First-principles data

| compound | system | method | remark | molecular desorption activation energy from the local Arrhenius slope at 250 °C [eV] | decadic logarithm of the molecular desorption rate constant in s⁻¹ at 150 °C | decadic logarithm of the molecular desorption rate constant in s⁻¹ at 250 °C | decadic logarithm of the molecular desorption rate constant in s⁻¹ at 350 °C |
|---|---|---|---|---|---|---|---|
| amorphous SiO<sub>2</sub> with 4.1 OH/nm² | methoxo(methyl)bis(methylcyclopentadienyl)hafnium adsorbed on a full inhibitor layer of bis(dimethylamino)dimethylsilane (bound by SiMe2(NMe2)2 + H* → SiC4H12N* + C2H7N; 2.1 per nm²), 1.45 nm² surface unit cell | transition-state theory on HSE06-D3(BJ)//r²SCAN+rVV10 | not checked against measurements; one patch of a glass that a learned potential made; the slab has a lower form; with estimated vibrations | 0.90 | 8.0 | 10.1 | 11.5 |